Calculations on Al on the Zn site adjacent to the Zn vacancy (Al_Zn–V_Zn) in InGaZnO4 (No. 10) (Ga and Zn ordered in rows, charge 0, spin 1/2, about C1 symmetry, nucleus: O with 1 Ga at 1.90 Å and 1 Zn at 2.00 Å, with the most spin) with HSE06 (remark: this charge is never the stable one) yield a spin-up minus spin-down p occupation in the atom's PAW sphere of 0.676 electrons.
With RPBE//r2SCAN+rVV10, we obtain for the reaction Al* + F* + HNMe2(g) → Al(NMe2)* + HF(g) at a top Al atom (originally bonded to 3 O and 3 F) on F-terminated α-Al2O3(0001) (15.3 F/nm²) (1.37 nm² surface cell) (remark: not checked against measurements) an energy of reaction for ligand uptake of 2.78 eV.
Calculations on Cu migration by the interstitial mechanism in monoclinic HfO2 (P21/c) (path: the lowest for long-range travel, charge +2) with r2SCAN (remark: a rival form or path lies close; the supercell may bias an open shell's anisotropy; not checked against measurements) yield a strain derivative of the migration barrier for biaxial strain in the (001) plane (tensile positive) of -18 meV/% and a change in migration barrier per unit tensile strain, uniaxial stress along [100] of 40 meV/%.
With HSE06, we obtain for interstitial Mo (Mo_i) in hexagonal La2O3 (No. 164) (chemical potentials referenced to the elemental phases) (remark: a lower state may be missing; a hybrid suits this metal reservoir poorly; not checked against measurements) a defect formation energy with EF halfway between the VBM and CBM of 2.85 eV, a favoured charge state with the Fermi energy at the middle of the band gap of 3 e, a defect formation energy ΔHD,q (q = +4, EF = EV) of -7.26 eV, a defect formation energy ΔHD,q (q = +3, EF = EV) of -5.06 eV, a defect formation energy ΔHD,q (q = +2, EF = EV) of -2.07 eV and a defect formation energy ΔHD,q (q = +1, EF = EV) of 1.02 eV.
Calculations on the removal of one surface atom as H2O(g) on hydroxylated bixbyite Y2O3(111), with 3.1 bridging OH per nm², after adsorbing 2.1 HF per nm² (1.94 nm² cell) with rev-vdW-DF2//r2SCAN+rVV10 (remark: not checked against measurements; an upper bound) yield a removal energy at the easiest site found, with any ligands taken from the surface of 1.44 eV.
With HSE06 on r2SCAN geometries, we obtain for a metal with a share of the trapped electrons at interstitial H (charge -1; with two electrons trapped on metals) in amorphous InZnO_x (In/Zn = 5/1) (remark: such values missed their lab check, which had only other elements; a learned potential made the glass; most sites may ionize in a larger cell; most sites include a lasting rearrangement of the glass; most sites are probably less stable than at charge +1) a mean absolute ¹¹⁵In NQCC (C_Q) for 13 sites occupied by In of 269 MHz, a min. absolute ¹¹⁵In QCC (C_Q, 13 In sites) of 125 MHz, a magnitude of the ¹¹⁵In NQCC C_Q, highest of 13 In-occupied sites of 433 MHz, a ¹¹⁵In C_Q magnitude std. dev. (1σ, 13 In sites) of 89 MHz, an unsigned ¹¹⁵In QCC (C_Q), avg. of the 4 sites with In–O CN of 3 of 336 MHz and an unsigned ¹¹⁵In QCC (C_Q), avg. of the 3 sites with In–O CN of 4 of 219 MHz.
Calculations on aluminum- and chlorine-doped TiO2 of the α-PbO2 type (1 Al in place of titanium and 1 Cl in place of oxygen in 8 formula units) (minimum-energy configuration among those examined, symmetry P1, at zero applied stress) with r2SCAN+rVV10 (remark: not checked against measurements; the α-PbO2-type cell's phonons weren't tested) yield a ⟨Ti–X⟩ bond length of 1.926 Å, an effective coordination number (ECoN) of Ti of 5, a ⟨Al–X⟩ bond length of 1.889 Å and an effective coordination number (ECoN) of Al of 5.3.
Calculations on the reaction Ru(PhEt)(chd)* + O* → Ru(chd)* + cyclo[C(CH2CH3)(O)CHCHCHCHCH]* on Ru(0001) precovered with 7.5 O per nm² (1.59 nm² cell, PhEt: ethylbenzene, chd: 1,3-cyclohexadiene) with r2SCAN+rVV10//rev-vdW-DF2 (remark: the same calculation in rev-vdW-DF2 missed its lab check on clean surfaces' barriers; the clean surface's value is doubtful; only an estimate, as no saddle converged; the clean surface's cell may differ in width; it binds differently on the clean surface) yield a difference in gas-referenced transition-state energy between the covered and clean surfaces (covered − clean) of 1.37 eV.